First-principles data

CNNb₂ (space group No. 44)
functional: r2SCAN+SOC
V/N: 11.2 Å^3/atom

Nb₂VZr (space group No. 44)
functional: r²SCAN
V/N: 18.5 Å^3/atom

Al₃CoTa₂ (space group No. 166), under an applied pressure of 5 GPa
functional: BEEF-vdW
V/N: 14.4 Å^3/atom

Cu₃SbTe₄ (space group No. 215)
functional: SevenNet-0 (machine-learned potential)
V/N: 29.1 Å^3/atom

O₉Si₄Sn (space group No. 5)
functional: GGA-PBEsol
V/N: 11.1 Å^3/atom

BiP₄S₄Sb₃ (space group No. 1)
functional: optB88-vdW
V/N: 27.9 Å^3/atom

Al₂RhRu (space group No. 225)
functional: BEEF-vdW
V/N: 13.6 Å^3/atom

Hg₂SeTe₂Zn (space group No. 44), under an applied pressure of 4.5 GPa
functional: Stillinger-Weber (force field)
V/N: 27.5 Å^3/atom